germanium (100)-(2×1) with a single hydrogen on each dimer atom, etch step (*Ge)GeF3 + F(g) → *Ge• + GeF4(g) (F• breaking the last Ge-Ge back bond; once the site has reacted with 2 HF), 1.28 nm² supercell by r²SCAN+rVV10 (remark: not checked against measurements; its electronic state is in doubt) → final-state energy before desorption, relative to the separated reactants -2.96 eV, energy of the desorbed gaseous product relative to its adsorbed state 0.39 eV
bare tetragonal SrTiO3(001), SrO-ended, ordered monolayer of C6H6O (R-OH → RO* + H*, R = phenyl, H* on a surface anion), coverage 4.95 molecules nm⁻², 3 per surface cell by rev-vdW-DF2 (remark: this kind of calculation missed its lab check) → coating thickness t (highest atom of the surface before coating to highest atom of the monolayer, H ignored) 5.7 Å
the gas-phase dissociative ionization e⁻ + La(iPr-fmd)3 → La(iPr-fmd)2 + iPr-fmd⁺ (rearranged) + 2 e⁻, iPr-fmd: N,N'-diisopropylformamidinato by ωB97M-V//ωB97X-D3(BJ) (remark: not checked against measurements) → 0 K thermochemical threshold energy 10.74 eV
In-Ga-O in the amorphous phase (In:Ga at. ratio 1:2), O atom (neighbours In at 2.08 Å (which has 5 O), In at 2.09 Å (5 O), In at 2.15 Å (5 O)), non-defective cell, melt-quench realization 3 by LAK ΔSCF on r²SCAN geometries (remark: not checked against measurements; a learned potential made the glass) → O 1s core-level binding energy shift relative to the O average in the defect-free film -0.67 eV
diamond cubic Si in Fd-3m, As on Si's site next to Sb on Si's site, net spin 1 μB at charge +1 and 0 μB at charge 0 by DD-r²SCAN + one-dimensional multiphonon theory with HSE06 coupling (remark: it has rearranged away from the named sites; the pair isn't bound at some charges; one vibration describes it poorly; from an extrapolated curve; near or past the s-wave limit, so it only shows fast capture; such values missed their lab check badly, and real capture can be far faster) → direct multiphonon-emission cross section for conduction-band electron capture at 300 K, q = +1 3e-12 cm²
In-Zn-O in the amorphous phase (In:Zn at. ratio 1:2), O atom (neighbours In at 2.10 Å (which has 4 O), Zn at 2.10 Å (4 O), In at 2.14 Å (5 O), In at 2.59 Å (5 O); 2.38 Å from the defect) at an O vacancy with one H 2.4 Å away (charge 0; as H on metal; the missing O was bonded to 2 In and 1 Zn; the metals nearest to the vacant site are In at 1.8 Å, Zn at 1.8 Å, In at 2.4 Å, In at 3.1 Å and Zn at 3.7 Å) by LAK on r²SCAN geometries (remark: a learned potential made the glass; this form is never the stable one in HSE06) → atomic s spin population ρ<sub>s</sub> in the PAW sphere 0.005 electrons, p-projected spin density integrated over the atomic PAW sphere 0.048 electrons
elementary step SiH<sub>4</sub>* → SiH<sub>3</sub>* + H* on the Si termination of tetragonal WSi<sub>2</sub>(112) at 14.5 nm⁻² O precoverage, supercell area of 1.24 nm² by harmonic transition-state theory on optB88-vdW//rev-vdW-DF2 (remark: the same calculation in rev-vdW-DF2 missed its lab check on clean surfaces' barriers; the surface itself rearranges; the layer has a lower arrangement that the search missed; the barrier may be too high, as the path starts above the reactants' lowest state; the layer rearranges into a higher form than its reference, and a lower one may exist; may include a further rebuilding of the surface) → decadic logarithm of the forward rate coefficient in s⁻¹ at 200 °C -12.9, decadic logarithm of the forward rate coefficient in s⁻¹ at 300 °C -8.6, decadic logarithm of the forward rate coefficient in s⁻¹ at 400 °C -5.6
In-Zn-O in the amorphous phase (In:Zn at. ratio 5:1), O atom (bonded to 2 In and 1 Zn; 2.54 Å from the defect) at an O vacancy holding one H (charge +1; as H on metal; the missing O was bonded to 4 In; nearest metals In at 2.0 Å, In at 2.4 Å, In at 2.4 Å, In at 2.9 Å and In at 3.4 Å) by r2SCAN meta-GGA (remark: such values missed their lab check; a learned potential made the glass) → ¹⁷O C_Q 6.17 MHz, η<sub>Q</sub> 0.34
hydroxylated monoclinic HfO<sub>2</sub>(-111), with 2.3 terminal OH and 2.3 bridging OH per nm², reaction O-ZrCl3* + H2O → O-ZrCl2(OH)* + HCl (co-reactant's ligand exchange; following O-H* + ZrCl4 → O-ZrCl3* + HCl; the grafted Zr is bonded to two O and one OH of the surface), cell area 1.31 nm² by RPBE//r²SCAN+rVV10 (remark: r2SCAN+rVV10 missed its lab check on barriers; a higher saddle may lie on the way; the barrier may be largely the molecule's release from another site) → intrinsic activation energy (adsorbed state to transition state) 1.20 eV, TS energy relative to isolated reactants 0.44 eV, reverse barrier from the adsorbed products 0.06 eV, overall energy barrier including desorption (largest rise from any state to a subsequent one) 1.20 eV
antipolar Pbca phase of HfO<sub>2</sub> with Al substituted on 12.5% of the cation sites and 3.12% of the O sites vacant for charge compensation, coherent with the (111) plane of the polar phase at -2% biaxial strain, in its own most stable orientation, one SQS supercell (Hf<sub>28</sub>Al<sub>4</sub>O<sub>62</sub>) by r2SCAN meta-GGA (remark: not checked against measurements) → shortest pseudocubic lattice parameter 4.955 Å, intermediate pseudocubic lattice parameter 4.999 Å, largest of the three pseudocubic cell lengths 5.184 Å
hexagonal La<sub>2</sub>O<sub>3</sub> in P-3m1, gold substituting for lanthanum, Δμ<sub>i</sub> = 0 for all elements, relative to the elemental phases by rev-vdW-DF2 with HSE06 band edges (remark: not checked against measurements) → defect formation energy E^f for a mid-gap Fermi level 8.02 eV, ground-state defect charge for E<sub>F</sub> − E<sub>V</sub> = E<sub>g</sub>/2 -2 e
amorphous In-Ga-Zn oxide (In:Ga:Zn = 2:3:1), H atom (of a hydroxyl; nearest O at 0.989 and 1.82 Å; its O has Ga at 2.10 Å (which has 6 O), In at 2.29 Å (6 O), Zn at 2.32 Å (5 O)) at interstitial H (charge +1; as a hydroxyl; nearest metals Ga at 2.5 Å, Zn at 2.6 Å, Zn at 2.8 Å, In at 2.9 Å and In at 2.9 Å) by LAK on r²SCAN geometries (remark: such values missed their lab check, which had only other elements; a learned potential made the glass) → ²H quadrupolar coupling constant (C_Q) 0.223 MHz, η<sub>Q</sub> 0.06
cubic BN, silicon-hydrogen pair (Si<sub>B</sub>–H<sub>i</sub>), charge +1, spin 1/2, about C3v symmetry, nucleus: N with 4 B at 1.57 Å, 3.16 Å from the atom with the most spin, mean of 3 alike by HSE06 hybrid DFT (remark: this charge is never the stable one) → p-projected spin magnetization within the atom's PAW sphere 0.001 electrons
interstitial-type H defect near the boundary of non-crystalline HfO<sub>2</sub> on non-crystalline Al<sub>2</sub>O<sub>3</sub>, d = 2.7 Å from interface 1 into a-HfO<sub>2</sub>, bonding: 1 O (q = +1), 2 Hf (q = -1) by r2SCAN meta-GGA (remark: one site in one model; includes a wider rearrangement of the stack; its depth differs with its charge; the same calculation in HSE06 missed its lab check) → Fermi level above the amorphous HfO<sub>2</sub> VBM at which charge states +1 and -1 have equal formation energy 2.76 eV
LiF (100) surface, ligand transfer F* + CF3COOH → CF3COO* + HF, which hands CF3COO to a top Li atom (originally bonded to 5 F), 1.18 nm² supercell by HSE06-D3(BJ)//r²SCAN+rVV10 (remark: not checked against measurements) → E<sub>ads</sub> before reaction (negative = bound) -0.74 eV
gas-phase ligand exchange between CoCl<sub>2</sub> and SiH<sub>2</sub>I<sub>2</sub> to form CoClI and SiH<sub>2</sub>ClI by ωB97M-V//ωB97X-D3(BJ) (remark: not checked against measurements) → H(products) − H(reactants) at 298 K -28.3 kJ/mol, free enthalpy of reaction Δ<sub>r</sub>G at 100 °C and 1 bar -32.4 kJ/mol, free enthalpy of reaction Δ<sub>r</sub>G at 200 °C and 1 bar -33.5 kJ/mol, free enthalpy of reaction Δ<sub>r</sub>G at 300 °C and 1 bar -34.6 kJ/mol, free enthalpy of reaction Δ<sub>r</sub>G at 400 °C and 1 bar -35.7 kJ/mol
ordered AlSb<sub>0.5</sub>As<sub>0.5</sub> in P-4m2, interstitial ruthenium, alloy with ordered site occupancies by HSE06 hybrid DFT (remark: a lower state may be missing; spin-orbit coupling matters here, and is left out; less sure for a partly filled d or f shell; a charge may not be stable; this method missed its lab check) → ε(+/2+) − E<sub>v</sub> 0.13 eV, E<sub>c</sub> − ε(+/2+) 1.21 eV
wurtzite ZnO in P63mc, K on Zn's site, charge 0, spin 1/2, about Cs symmetry, nucleus: Zn with 4 O at 1.95 to 1.98 Å, 4.67 Å from the atom with the most spin, mean of 2 alike by r²SCAN on HSE06 geometries → net unpaired spin inside the atomic Voronoi polyhedron 0.005 electrons
one P atom on free-standing monolayer h-BN with a four-atom hole (one N and its three neighbours) by rev-vdW-DF2 on r²SCAN+rVV10 geometries (remark: barely checked against measurements) → atomic binding energy at the strongest binding site (free-atom reference, exothermic positive) 7.51 eV
an O vacancy with added H near the interface of amorphous SiO2 on β-Ga2O3(-201), 1.0 Å into the β-Ga2O3 from interface 1 by TASK (remark: one site in one model; a metastable level in HSE06; the same calculation in HSE06 missed its lab check) → Fermi-level position of the 0/-1 charge-state crossover above the β-Ga<sub>2</sub>O<sub>3</sub> VBM 3.74 eV
inward hopping of O at the Si termination of ZrSi<sub>2</sub>(021), axes c < a < b, the most weakly bound atom of an adsorbed layer of 4.9 O atoms/nm² (3 per cell), with the others left on the surface, from its most stable site up to 2.58 Å deep to that 2.58 to 5.16 Å deep by RPBE + harmonic transition-state theory on rescaled rev-vdW-DF2 geometries and vibrations (remark: not checked against measurements) → lg(k/s⁻¹) at 200 °C 0.1, lg(k/s⁻¹) at 300 °C 2.3, lg(k/s⁻¹) at 400 °C 3.9
gaseous CF3CH=CHF, name: (E)-1,3,3,3-tetrafluoropropene by binary-encounter-Bethe (BEB) theory on G0W0 levels//ωB97X-D3(BJ) (remark: not checked against measurements) → ⟨σ<sub>ion</sub> v⟩ for Maxwellian electrons at kT_e = 2 eV 5.5e-17 m³/s, ⟨σ<sub>ion</sub> v⟩ for Maxwellian electrons at kT_e = 3 eV 6.5e-16 m³/s, ⟨σ<sub>ion</sub> v⟩ for Maxwellian electrons at kT_e = 5 eV 6.1e-15 m³/s, ⟨σ<sub>ion</sub> v⟩ for Maxwellian electrons at kT_e = 10 eV 4.5e-14 m³/s
CH<sub>3</sub>CNCH<sub>3</sub>* → CH<sub>3</sub>NCCH<sub>2</sub>* + H* on η2-CuAl(001) (Al/Cu-terminated, axis convention b < c < a) by harmonic transition-state theory on r²SCAN+rVV10//rev-vdW-DF2 (remark: the same calculation in rev-vdW-DF2 missed its lab check on barriers) → decadic logarithm of the forward rate coefficient in s⁻¹ at 200 °C 0.4, decadic logarithm of the forward rate coefficient in s⁻¹ at 300 °C 2.4, decadic logarithm of the forward rate coefficient in s⁻¹ at 400 °C 3.9, log₁₀(k_−1/s⁻¹), reverse step, per site with θ = 1 for each reacting adsorbate, T = 300 °C 4.1
Ni_Mo defect 1.7 Å beneath the Si-terminated hexagonal MoSi<sub>2</sub>(10-11) surface by r²SCAN+rVV10 on rescaled rev-vdW-DF2 geometries (remark: the same calculation in rev-vdW-DF2 missed its lab check on pure metals) → energy of substituting an atom from ferromagnetic solid nickel for molybdenum, with the removed atom going to solid molybdenum 1.10 eV, energy of segregation from the corresponding site 4.6 Å deep to this site (negative if favorable) -0.74 eV